First-principles data

β-silicon carbide, Al_i center, charge +3, no free-carrier scattering, 1e20 defects/cm³
functional: r²SCAN + T-matrix and Boltzmann transport
remark: this method missed its lab check on dopants that give free carriers; the defect's scattering is probably a little low; may not be converged in the phonon mesh
κL (300 K, boundary MFP 20 nm): 27.2 W m-1 K-1
κL (300 K, boundary MFP 100 nm): 61.2 W m-1 K-1
κL (300 K, boundary MFP 1000 nm): 129 W m-1 K-1